Computed values

I<sub>S</sub> (4-fold site) in BaCo<sub>2</sub>S<sub>3</sub> (barium cobalt sulfide) in Cmcm, orthorhombic (substitution level 1/12) was studied in PBEsol, where its substitutional energy equals 1.86 eV.
SrCaRu<sub>2</sub>Pb<sub>4</sub>O<sub>12</sub> in P-1, triclinic was studied in r²SCAN, where its volumetric mass density equals 7.884 g/cm^3, its mean nearest-neighbour (NN) spacing equals 2.070 Å, its cell parameter a equals 5.627 Å, its unit cell dimension b equals 6.113 Å, its length of lattice vector c equals 8.271 Å and its average bond length from Sr to its 6 closest atoms equals 2.449 Å.
Within r²SCAN+D4, neutral v<sub>Al</sub> (next to 10 Al and 2 Cu) in intermetallic CuAl<sub>7</sub> in P1, triclinic (aluminum-rich, 32 atoms/cell) (remark: doubtful: it includes the strain energy of another functional's geometry) is found to have a defect formation energy of 0.91 eV.
Within LDA, the intermetallic YScCu<sub>2</sub>(1 1 0) surface in P4/mmm, tetragonal (t<sub>film</sub> = 9.4 Å) (remark: doubtful: it includes the strain energy of another functional's geometry) is found to have a surface energy σ of 1.54 J/m2.